First-principles data

Q: What does r²SCAN+rVV10 give for C9H10ClCuNO3P (space group P-1)?
A: The magnitude of e²qQ/h at the Cu site is 24.9 MHz, the highest Cu NQR frequency is 13.1 MHz, the principal EFG component Vzz at the P site is -7.53 ×10²¹ V/m², the EFG asymmetry parameter η at the P site is 0.24, the principal EFG component Vzz at the Cl site is -4.73 ×10²¹ V/m² and the EFG asymmetry parameter η at the Cl site is 0.39.

Q: What does r2SCAN give for Hf2Rh4Pd2B (space group No. 139)?
A: The magnitude of e²qQ/h at the Pd site is 57.2 MHz, the highest Pd NQR frequency is 17.2 MHz, the principal EFG component Vzz at the Rh site is -3.90 ×10²¹ V/m², the EFG asymmetry parameter η at the Rh site is 0.36, the principal EFG component Vzz at the B site is 0.58 ×10²¹ V/m² and the EFG asymmetry parameter η at the B site is 0.00.

Q: What does r2SCAN give for Ba2SrMg2In2 (space group R-3m)?
A: The magnitude of e²qQ/h at the Sr site is 10.1 MHz, the highest Sr NQR frequency is 1.68 MHz, the principal EFG component Vzz at the Mg site is 1.99 ×10²¹ V/m², the EFG asymmetry parameter η at the Mg site is 0.00, the magnitude of e²qQ/h at the Mg site is 9.58 MHz and the highest Mg NQR frequency is 2.87 MHz.

Task: estimate the r2SCAN result for TbRuB2 (space group No. 62).
Answer: magnitude of e²qQ/h at the B site 0.259 MHz and highest B NQR frequency 0.146 MHz